First-principles data

| Compound | Space group | Theory | Result |
|---|---|---|---|
| IrCu3Zn | #11 | r²SCAN | mean Ir Bader volume 18.0 Å3; mean Cu Bader volume 11.1 Å3; mean Zn Bader volume 11.4 Å3 |
| Li2Cu2O(SO4)2 | #84 | r2SCAN+U | mean Li Bader volume 3.1 Å3; mean Cu Bader volume 10.9 Å3; mean S Bader volume 3.4 Å3; mean O Bader volume 15.5 Å3 |
| Nb2Mn3Ru | P63/mmc | r²SCAN | mean Nb Bader volume 15.6 Å3; mean Mn Bader volume 12.9 Å3; mean Ru Bader volume 18.9 Å3 |
| VW4Cr5 | #123 | r²SCAN | mean V Bader volume 11.2 Å3; mean W Bader volume 16.7 Å3; mean Cr Bader volume 11.3 Å3 |
| Ba3La | #187 | r²SCAN | mean Ba Bader volume 54.9 Å3; mean La Bader volume 63.8 Å3 |
| tetragonal SrZrO3 | - | r²SCAN | mean Sr Bader volume 16.7 Å3; mean Zr Bader volume 9.8 Å3; mean O Bader volume 14.3 Å3 |
| NbNiB | #12 | r²SCAN | mean Nb Bader volume 12.2 Å3; mean Ni Bader volume 11.6 Å3; mean B Bader volume 9.1 Å3 |
| Ca4Bi2Sb | #122 | r2SCAN+rVV10 | mean Ca Bader volume 15.6 Å3; mean Bi Bader volume 51.8 Å3; mean Sb Bader volume 50.8 Å3 |
| La4In3Sn | #139 | r²SCAN | mean La Bader volume 26.2 Å3; mean In Bader volume 34.9 Å3; mean Sn Bader volume 38.1 Å3 |
| MgCd7O8 | P3m1 | r²SCAN | mean Mg Bader volume 5.3 Å3; mean Cd Bader volume 17.4 Å3; mean O Bader volume 15.4 Å3 |
| Fe6NiPd5 | #71 | r²SCAN | mean Fe Bader volume 11.1 Å3; mean Ni Bader volume 12.2 Å3; mean Pd Bader volume 16.1 Å3 |
| CoCu2Al3 | #123 | r²SCAN | mean Co Bader volume 18.9 Å3; mean Cu Bader volume 17.5 Å3; mean Al Bader volume 6.8 Å3 |
| BaFe2(P2O7)2 | #2 | r2SCAN+U | mean Ba Bader volume 25.3 Å3; mean Fe Bader volume 7.4 Å3; mean P Bader volume 2.8 Å3; mean O Bader volume 15.4 Å3 |
| Sc3Ni4As4 | #6 | r²SCAN | mean Sc Bader volume 10.7 Å3; mean Ni Bader volume 14.0 Å3; mean As Bader volume 21.9 Å3 |
| La5GeBi2 | #55 | r2SCAN+rVV10 | mean La Bader volume 28.1 Å3; mean Ge Bader volume 36.6 Å3; mean Bi Bader volume 43.7 Å3 |
| La2NTeF | I-4m2 | r²SCAN | mean La Bader volume 21.0 Å3; mean N Bader volume 17.0 Å3; mean Te Bader volume 43.7 Å3; mean F Bader volume 11.6 Å3 |
| MgHf4InN2 | #187 | r²SCAN | mean Mg Bader volume 8.3 Å3; mean Hf Bader volume 19.4 Å3; mean In Bader volume 25.6 Å3; mean N Bader volume 12.0 Å3 |
| C14H18BrNO3 | #2 | r2SCAN+rVV10 | mean C Bader volume 9.2 Å3; mean H Bader volume 6.4 Å3; mean O Bader volume 16.6 Å3; mean N Bader volume 13.2 Å3; mean Br Bader volume 35.7 Å3 |
| La2Rh3PdP4 | #115 | r²SCAN | mean La Bader volume 19.7 Å3; mean Rh Bader volume 16.9 Å3; mean Pd Bader volume 17.1 Å3; mean P Bader volume 16.3 Å3 |
| C12H14O5S | #2 | r2SCAN+rVV10 | mean C Bader volume 8.8 Å3; mean H Bader volume 6.2 Å3; mean O Bader volume 16.7 Å3; mean S Bader volume 5.3 Å3 |
| MgHg2CdTe4 | #121 | r2SCAN+rVV10 | mean Mg Bader volume 7.7 Å3; mean Hg Bader volume 29.8 Å3; mean Cd Bader volume 24.6 Å3; mean Te Bader volume 45.8 Å3 |
| K3NiBrF6 | #127 | r2SCAN+U | mean K Bader volume 20.6 Å3; mean Ni Bader volume 6.1 Å3; mean Br Bader volume 39.0 Å3; mean F Bader volume 16.0 Å3 |
| Pr3Au6Sn5 | #59 | r²SCAN | mean Pr Bader volume 21.6 Å3; mean Au Bader volume 24.7 Å3; mean Sn Bader volume 22.6 Å3 |
| CsSrHgI5 | C2/c | r2SCAN+rVV10 | mean Cs Bader volume 41.5 Å3; mean Sr Bader volume 20.7 Å3; mean Hg Bader volume 28.4 Å3; mean I Bader volume 56.3 Å3 |